DFT results

Q: What does DFT-r2SCAN give for an O atom (bonded to 2 In and 2 Zn; to 1 In and 3 Zn without the defect; 3.52 Å from the defect) at an O vacancy holding two H (charge +2; as one H on metal and a hydroxyl; the missing O was bonded to 1 Ga and 3 Zn; nearest metals Zn at 1.9 Å, Zn at 2.0 Å, Zn at 2.3 Å, Ga at 3.1 Å and Zn at 3.4 Å) in non-crystalline In–Ga–Zn oxide with [In]:[Ga]:[Zn] = 2:1:3 (remark: not checked against measurements; a learned potential made the glass; without the cell's charged background, about 0.2 eV higher per unit of positive charge; with the core hole its sign may differ)?
A: The O 1s binding energy shift in the initial-state approximation, relative to the O mean in the pristine film is -0.19 eV and the O 1s binding energy shift without final-state effects, relative to the same atom in the absence of the defect is 0.20 eV.